Computed values

CaYCu2Ge2 (P-3m1) was studied in LDA, where its density of states within about 0.2 eV of the Fermi level equals 0.574 states/eV per atom.
Within HSE06, cubic tetranickel nitride ((001)-plane biaxial strain: +2.4%) (remark: doubtful: the cells may be in different spin or electronic states, so their differences needn't come from the stated change) is found to have a density of states within about 0.2 eV of the Fermi level of 0.127 states/eV per atom, a spin polarisation near the Fermi level of 20.13 %, a largest spin moment on one atom of 1.200 μB and an energy relative to the unstrained cell of -105.8 meV/atom.
Within WC, Cu₂Lu (#227) (in the LuIr₂ lattice) is found to have a density of states within about 0.2 eV of the Fermi level of 0.722 states/eV per atom.
Within r2SCAN+rVV10, NiZrSb (#186) is found to have a density of states within about 0.2 eV of the Fermi level of 0.435 states/eV per atom.
B₅P₃BiSb (#160) was studied in PBEsol, where its density of states within about 0.2 eV of the Fermi level equals 0.086 states/eV per atom.
Within PBEsol, ZrHfWO₆ (#149) is found to have a density of states within about 0.2 eV of the Fermi level of 0.757 states/eV per atom.
ordered In₀.₅Al₀.₅Zr₃ (#123) was studied in r2SCAN, where its density of states within about 0.2 eV of the Fermi level equals 0.779 states/eV per atom.
Within HSE06, ScY₂MgN (#123) is found to have a density of states within about 0.2 eV of the Fermi level of 0.434 states/eV per atom, a shear modulus (Hill average) of 60.04 GPa, a Young's modulus (Hill average) of 145.0 GPa, an elastic constant C11 of 148.4 GPa, an elastic constant C12 of 26.13 GPa and an elastic constant C13 of 61.77 GPa.
Within HSE06, NiHfP (#187) ((0001)-plane biaxial strain: -2.4%) is found to have a density of states within about 0.2 eV of the Fermi level of 0.401 states/eV per atom, a mean Fermi velocity of 5.703 10⁵ m/s, an energy relative to the unstrained cell of 24.85 meV/atom and a mean in-plane stress, positive in tension of -11.85 GPa.
MgBaGe (#129) was studied in PBEsol, where its density of states within about 0.2 eV of the Fermi level equals 0.110 states/eV per atom.
CsCl-type rhodium aluminide (uniaxial [110] strain of -1%) was studied in v2-sregTM, where its density of states within about 0.2 eV of the Fermi level equals 0.277 states/eV per atom and its mean Fermi velocity equals 5.549 10⁵ m/s.
Within PBEsol, Ti2WAl (P4/mmm) is found to have a density of states within about 0.2 eV of the Fermi level of 0.604 states/eV per atom, a mean Fermi velocity of 3.883 10⁵ m/s, a shear modulus (Hill average) of 79.56 GPa, a Young's modulus (Hill average) of 203.5 GPa, an elastic constant C11 of 254.4 GPa and an elastic constant C12 of 115.9 GPa.
Within HSE06, CdCoNiPb (F-43m) (on the lattice of CdRhNiPb) is found to have a density of states within about 0.2 eV of the Fermi level of 0.226 states/eV per atom, a spin polarisation near the Fermi level of -9.49 % and a largest spin moment on one atom of 1.929 μB.
CuNiSr₂ (#160) (in the Sr₂AuCu lattice) was studied in PBEsol, where its density of states within about 0.2 eV of the Fermi level equals 0.741 states/eV per atom, its Drude plasma energy (mean over directions) equals 3.556 eV, its Drude plasma energy (in the basal plane) equals 3.632 eV, its resistivity times mean free path, ρλ (mean over directions) equals 18.35 10⁻¹⁶ Ω m² and its resistivity times mean free path, ρλ (in the basal plane) equals 16.83 10⁻¹⁶ Ω m².
Within HISS, AlTiW₂ (#131) is found to have a density of states within about 0.2 eV of the Fermi level of 0.766 states/eV per atom.
Within LDA, Ga2SbTe4 (I4/m) is found to have a density of states within about 0.2 eV of the Fermi level of 0.660 states/eV per atom.
Within HISS, NiLiMg₂ (#123) is found to have a density of states within about 0.2 eV of the Fermi level of 0.416 states/eV per atom.
WFePb₂O₆ (#225) was studied in v2-sregTM, where its density of states within about 0.2 eV of the Fermi level equals 0.237 states/eV per atom, its spin polarisation near the Fermi level equals -100 % and its largest spin moment on one atom equals 3.751 μB.
Ti₂ZrS₂Se₄ (#12) was studied in rVV10, where its density of states within about 0.2 eV of the Fermi level equals 0.198 states/eV per atom.
Within optB88-vdW, Al₃CuRu₂ (#156) (in the Ag₂CuAl₃ lattice) is found to have a density of states within about 0.2 eV of the Fermi level of 0.695 states/eV per atom.
AgPtSr₂N (#123) was studied in HSE03, where its density of states within about 0.2 eV of the Fermi level equals 0.324 states/eV per atom.
Within r2SCAN, AlGa₂Ir₃ (#123) is found to have a density of states within about 0.2 eV of the Fermi level of 0.359 states/eV per atom.
Within HSE06, SnGe (P3m1) (at 4.5 GPa) is found to have a density of states within about 0.2 eV of the Fermi level of 0.068 states/eV per atom.
Co5Ni (P4/mmm) was studied in HSE06, where its density of states within about 0.2 eV of the Fermi level equals 0.416 states/eV per atom, its spin polarisation near the Fermi level equals -42.03 % and its largest spin moment on one atom equals 2.023 μB.
Within PBEsol, Zr4CuSnC2 (P-6m2) is found to have a density of states within about 0.2 eV of the Fermi level of 0.657 states/eV per atom.
Cd2PtAg (Pmmm) (on the lattice of Mg2PtAg) was studied in r2SCAN, where its density of states within about 0.2 eV of the Fermi level equals 0.290 states/eV per atom and its mean Fermi velocity equals 10.19 10⁵ m/s.
Al₅N₂PAs₂ (#160) was studied in r2SCAN, where its density of states within about 0.2 eV of the Fermi level equals 0.036 states/eV per atom.
Zn₂PdBa (#166) (under biaxial strain of +3.6% in the (0001) plane, other dimensions fixed) was studied in r2SCAN+SOC, where its density of states within about 0.2 eV of the Fermi level equals 0.530 states/eV per atom, its mean Fermi velocity equals 5.460 10⁵ m/s, its energy relative to the unstrained cell equals 28.90 meV/atom and its mean in-plane stress, positive in tension equals 4.955 GPa.
VNbSi (#129) was studied in OFR2, where its density of states within about 0.2 eV of the Fermi level equals 0.525 states/eV per atom.
Sc2SbTe (P-6m2) was studied in HSE06, where its density of states within about 0.2 eV of the Fermi level equals 0.377 states/eV per atom and its mean Fermi velocity equals 5.296 10⁵ m/s.
Within OFR2, PtIr2Si4 (R-3m) (at 3 GPa) is found to have a density of states within about 0.2 eV of the Fermi level of 0.321 states/eV per atom.
Within LDA, ruthenium monoboride (#194) is found to have a density of states within about 0.2 eV of the Fermi level of 0.817 states/eV per atom and a mean Fermi velocity of 3.661 10⁵ m/s.